| formula | space group | system | method | result | experiment |
|---|---|---|---|---|---|
| monoclinic Li2CrO3 | C2/c | - | PBE+U | length of lattice vector a 9.075 angstrom; b-axis length 5.826 angstrom; unit-cell parameter c 5.347 angstrom; conventional unit cell angle β 118.7 degrees | - |
| hexagonal WS2 | P6_3/mmc | +3.6% (0001) biaxial strain | PBE+D3(BJ) | length of lattice vector a 3.266 angstrom; unit-cell parameter c 11.99 angstrom; ρ_calc 7.433 g/cm³; avg. NN distance r_NN 2.433 angstrom; shortest W nearest-neighbour distance 2.433 angstrom; longest W–neighbour distance in the first coordination sphere 2.433 angstrom | unstrained WS2 (hexagonal, P63/mmc): density 7.5 g/cm³ (298 K); unstrained WS2 (tungstenite, P63/mmc): a = 3.18 Å |
| orthorhombic GdLa3Cu5As8 | Amm2 | - | PBE+U | length of lattice vector a 5.794 angstrom; b-axis length 5.808 angstrom; unit-cell parameter c 20.24 angstrom | - |
| hexagonal ZnSiN2 | P-6m2 | - | PBE+D3(BJ) | length of lattice vector a 3.139 angstrom; unit-cell parameter c 5.406 angstrom; ρ_calc 4.374 g/cm³; avg. NN distance r_NN 1.812 angstrom | - |
| trigonal In3NPSb | P3m1 | - | DFT-PBEsol | length of lattice vector a 4.034 angstrom; unit-cell parameter c 10.41 angstrom; ρ_calc 5.787 g/cm³; avg. NN distance r_NN 2.398 angstrom | - |
| RuNiSi4 | R-3m | - | DFT-PBEsol | length of lattice vector a 3.862 angstrom; unit-cell parameter c 19.38 angstrom; ρ_calc 5.416 g/cm³; avg. NN distance r_NN 2.352 angstrom; shortest Si nearest-neighbour distance 2.325 angstrom; longest Si–neighbour distance in the first coordination sphere 2.871 angstrom | - |
| rhombohedral Ni4AuCuSn2 | R-3m | +4.5% (0001) biaxial strain | DFT-PBEsol | length of lattice vector a 4.427 angstrom; unit-cell parameter c 20.33 angstrom; ρ_calc 10.58 g/cm³; avg. NN distance r_NN 2.495 angstrom; shortest Cu nearest-neighbour distance 2.476 angstrom; longest Cu–neighbour distance in the first coordination sphere 2.678 angstrom | - |
| monoclinic Ga5AlN3Sb3 | Pm | -1% (010) biaxial strain | DFT-PBE | length of lattice vector a 7.761 angstrom; b-axis length 3.266 angstrom; unit-cell parameter c 10.70 angstrom; ρ_calc 4.833 g/cm³; avg. NN distance r_NN 2.175 angstrom; shortest Al nearest-neighbour distance 1.845 angstrom | - |
| Y3FeGa10 | Pmmm | - | DFT-PBE | length of lattice vector a 4.124 angstrom; b-axis length 4.214 angstrom; unit-cell parameter c 15.58 angstrom | - |
| monoclinic Mg2SnGeO6 | Cm | -0.5% (100) biaxial strain | DFT-PBEsol | length of lattice vector a 12.86 angstrom; b-axis length 3.133 angstrom; unit-cell parameter c 5.965 angstrom; ρ_calc 4.740 g/cm³; avg. NN distance r_NN 1.869 angstrom; shortest Ge nearest-neighbour distance 1.715 angstrom | - |
| orthorhombic ScGaO3 | Pnma | -0.75% uniaxial strain parallel to [001] | DFT-PBE | length of lattice vector a 5.375 angstrom; b-axis length 7.660 angstrom; unit-cell parameter c 5.018 angstrom; ρ_calc 5.230 g/cm³; avg. NN distance r_NN 1.996 angstrom; shortest Ga nearest-neighbour distance 1.957 angstrom | - |
| NbSeTe | P3m1 | - | PBE+D3(BJ) | length of lattice vector a 3.512 angstrom; unit-cell parameter c 25.47 angstrom; ρ_calc 7.309 g/cm³; avg. NN distance r_NN 2.670 angstrom; shortest Nb nearest-neighbour distance 2.587 angstrom; longest Nb–neighbour distance in the first coordination sphere 2.791 angstrom | - |